First-principles data

compound; space group; theory; result
orthorhombic Ba2Zn3S5; Cmmm, No. 65; MACE-MPA-0 (machine-learned potential); ΔEf -1.06 eV per atom
rhombohedral Sc3InGaN5; R3m, No. 160; PBEsol; electron effective mass m* 0.52 mₑ
In4PSb3; P3m1; mBEEF; volume per atom 32.7 Å3/atom
RbCdIrIBr3Cl2; P1; PBEsol; static relative permittivity 6.5
InGa2Te2Se; Cm; PBEsol+D3(BJ); electron effective mass m* 0.18 mₑ
monoclinic NbCdI4; C2/m, No. 12; vdW-DF2; ΔEf -0.64 eV per atom
hexagonal VMoS2Se2; P-6m2, No. 187; rSCAN; calculated E_gap 0.00 eV
Sn2Si3; R-3m; BEEF-vdW; volume per atom 26.5 Å3/atom